Q: What does r²SCAN give for hexagonal C2GeSbV4 (No. 187)?
A: The hyperbolic bandwidth is 0.00 eV and the average interband ε₂ between 800 and 2500 nm is 49.

Task: estimate the r²SCAN result for monoclinic LaO6OsSr2 (No. 14).
Answer: d_NN(Os–O) 1.97 angstrom, d_NN(La–O) 2.36 angstrom and d_NN(Sr–O) 2.53 angstrom

Task: estimate the r2SCAN + SOC result for monoclinic Cs2Se4SrTh (No. 10).
Answer: valence-band spin splitting Δ_v 0.00 meV, valence-band spin-splitting coefficient α 0.00 eV Å, SOC-induced conduction-band spin splitting 0.00 meV and linear spin-splitting coefficient of the conduction band 0.00 eV Å

Q: What does HSE06 give for monoclinic B8CuO16Tb2 (No. 14) (remark: 4f levels left out)?
A: The calculated minimum direct band gap is 4.70 eV.

Q: What does r²SCAN give for orthorhombic CaN6Ti4 (No. 63)?
A: The ∂E_g/∂p is -12.1 meV/GPa, the calculated change in band gap per unit volumetric strain is 2.56 eV, the calculated volume deformation potential of the minimum direct band gap is 0.51 eV and the bulk modulus B is 211 GPa.

Task: estimate the r²SCAN result for Rh2SnGe (Pmmn).
Answer: L* 78, a* coordinate in CIELAB color space 1, CIELAB b* 5 and chroma (C*_ab) 5

Task: estimate the r²SCAN result for tetragonal InLa15Mg4 (No. 123).
Answer: imaginary part of the interband dielectric function at 3 eV 7.6 and imaginary part of the interband dielectric function at 5 eV 4.8

Q: What does r²SCAN give for CuBr (Fm-3m)?
A: The Bader partial charge averaged over Cu sites is 0.59 e and the Bader partial charge averaged over Br sites is -0.59 e.

Q: What does r²SCAN give for monoclinic AuCa2Ge (No. 11)?
A: The intraband plasma frequency is 2.56 eV, the √⟨v_F²⟩ is 3.67 ×10⁵ m/s, the resistivity–mean free path product (ρλ) is 29.6 ×10⁻¹⁶ Ω m², the lowest plasma frequency ω_p is 1.55 eV, the highest plasma frequency ω_p in any direction is 3.54 eV and the ρ_0λ along the best axis is 16.2 ×10⁻¹⁶ Ω m².

Q: What does r2SCAN+rVV10 give for rhombohedral InSbTe2 (No. 160)?
A: The bulk modulus K is 26 GPa.

Task: estimate the r²SCAN result for orthorhombic Au2Sb (No. 63).
Answer: d_NN(Au–Sb) 2.77 angstrom

Q: What does r²SCAN give for Sr3Ni4Ga4 (I-43m)?
A: The EFG tensor eigenvalue V_zz for Sr is -13.2 ×10²¹ V/m², the EFG asymmetry (Sr) is 0.00, the absolute value of eQV_zz/h at the strontium nucleus is 97.6 MHz, the highest nuclear quadrupole resonance frequency of strontium is 16.3 MHz, the EFG tensor eigenvalue V_zz for Ni is -0.45 ×10²¹ V/m² and the EFG asymmetry (Ni) is 0.00.

Q: What does r²SCAN give for orthorhombic Ni2SnTb2 (No. 71)?
A: The shear modulus μ is 32.0 GPa, the elastic modulus (E) is 86.5 GPa, the negative ratio of transverse to axial strain is 0.35, the volumetric mass density is 9.29 g/cm³, the bulk modulus B is 95.0 GPa and the universal anisotropic index is 0.83.

Task: estimate the HSE06 result for trigonal AlO6VW (No. 163).
Answer: calculated energy gap 2.6 eV

Q: What does r2SCAN+rVV10 shifted to the HSE06 gap give for tetragonal BiCaFSe2 (No. 129)?
A: The n_⊥c (λ = 589 nm) is 5.08 and the n (E ∥ c, λ = 589 nm) is 3.24.

Q: What does r²SCAN give for tetragonal In2MgTi2 (No. 127)?
A: The resistivity × MFP, worst axis is 45.7 ×10⁻¹⁶ Ω m².

Q: What does r2SCAN+rVV10 give for sylvanite AgAuTe4?
A: The wavelength of the dip in reflectivity is 660 nm and the reflectivity at the dip wavelength is 52 %.

Q: What does r²SCAN give for monoclinic La6Ni2Ru (No. 14)?
A: The Bader partial charge averaged over La sites is 0.82 e, the Bader partial charge averaged over Ni sites is -1.60 e and the Bader partial charge averaged over Ru sites is -1.74 e.

Task: estimate the r2SCAN+rVV10 result for hexagonal BrLa5Sb3 (No. 193).
Answer: C11 124 GPa, C12 45.2 GPa, C13 33.4 GPa, C33 102 GPa and C44 35.6 GPa

Task: estimate the r²SCAN result for monoclinic CaFe3N3 (No. 11).
Answer: electron effective mass m_n* (density of states) 8.3 mₑ, effective density of states in the conduction band at 300 K 6e+20 per cm³, energy offset of the next same-spin conduction band 0.05 eV, effective hole mass 1.9 mₑ, valence band DOS mass 4.0 mₑ and N_v at 300 K 2e+20 per cm³

Q: What does r2SCAN+U give for orthorhombic NiO3Pd (No. 44)?
A: The occupation n_3d per Ni atom is 8.2, the nickel 3d band centre (filled states only, Fermi level at zero) is -3.18 eV, the occupation n_4d per Pd atom is 7.9, the palladium 4d band centre (filled states only, Fermi level at zero) is -4.24 eV, the occupation n_2p per O atom is 4.9 and the oxygen 2p band centre (filled states only, Fermi level at zero) is -3.82 eV.

Task: estimate the r²SCAN result for monoclinic Cu7Pt3 (No. 12) (remark: metallic, and in good metals electrons carry most of the heat).
Answer: ratio of bulk modulus to shear modulus 3.22, longitudinal wave velocity 4.53 km s⁻¹, shear wave velocity 2.12 km s⁻¹, Debye velocity 2.39 km s⁻¹, Debye temperature T_D 304 K and minimal lattice thermal conductivity (k_min) 0.90 W/m-K

Task: estimate the r²SCAN result for gamma0-lithium magnesium orthosilicate.
Answer: EFG tensor eigenvalue V_zz for Mg 1.18 ×10²¹ V/m², EFG asymmetry (Mg) 0.53, absolute value of eQV_zz/h at the magnesium nucleus 5.68 MHz, highest nuclear quadrupole resonance frequency of magnesium 1.62 MHz, EFG tensor eigenvalue V_zz for Si -0.46 ×10²¹ V/m² and EFG asymmetry (Si) 0.53

Task: estimate the r²SCAN result for rhombohedral Li4Pu3S8Sb (No. 166).
Answer: ΔH_f -1.6 eV/atom